First-principles data

Tl6OsF12 [P-1] | DFT-r2SCAN | electrons per atom (filled shells, F 2p): 5.6 | band centre from the valence band top (filled shells, F 2p): -4.82 eV
β-FeP4 | r2SCAN shifted to the HSE06 gap | refractive index at long wavelengths: 3.75 | electronic permittivity: 14.0 | refractive index at 589 nm: 4.55 | birefringence at long wavelengths: 0.152 | birefringence at 589 nm: 0.520 | onset of direct absorption at 1 per μm: 1.89 eV
Cu15Ga [P4/mmm] | DFT-r2SCAN | colour CIELAB (L*): 86 | colour CIELAB (a*): 2 | colour CIELAB (b*): 10 | colour CIELAB (C*): 10
LiLa2AgO2S2 [P-4m2] | r2SCAN shifted to the HSE06 gap | refractive index at long wavelengths: 2.32 | electronic permittivity: 5.38 | refractive index at 589 nm: 2.42 | birefringence at long wavelengths: 0.043 | birefringence at 589 nm: 0.053 | Abbe number: 17
Mg2Ru2Ga [P4/mbm] | DFT-r2SCAN | formation energy: -0.16 eV/atom
MgZn2SeO6 [C2/c] | DFT-r2SCAN | distance to the next valence band: 0.00 eV
SrPd4Sn2 [I4/mcm] | DFT-r2SCAN | formation energy: -0.68 eV/atom
SrMg2Pt4Ge4 [I-42m] | DFT-r2SCAN | reflectance (450 nm): 42 % | reflectance (550 nm): 49 % | reflectance (633 nm): 49 % | reflectance (650 nm): 49 %
TbTiSi [P4/nmm] | DFT-r2SCAN | interband ε2 (0.5 eV): 27 | interband ε2 (0.75 eV): 22 | interband ε2 (1 eV): 21 | interband ε2 (1.25 eV): 22 | interband ε2 (1.5 eV): 15 | interband ε2 (2 eV): 18
NbPt5Cu [P4/mmm] | DFT-r2SCAN | mean Bader basin volume (Nb): 11.3 Å³ | mean Bader basin volume (Pt): 17.7 Å³ | mean Bader basin volume (Cu): 10.2 Å³
AuSbSe [Pc] | r2SCAN+rVV10 | electrons per atom (filled shells, Au 5d): 9.5 | band centre from the valence band top (filled shells, Au 5d): -4.72 eV | electrons per atom (filled shells, Sb 5s): 1.8 | band centre from the valence band top (filled shells, Sb 5s): -9.02 eV | electrons per atom (filled shells, Sb 5p): 3.1 | band centre from the valence band top (filled shells, Sb 5p): -3.28 eV
RaTl3 [P63/mmc] | DFT-r2SCAN | field gradient Vzz (Ra): -0.38 ×10²¹ V/m² | field gradient's asymmetry (Ra): 0.00 | field gradient Vzz (Tl): 2.18 ×10²¹ V/m² | field gradient's asymmetry (Tl): 0.48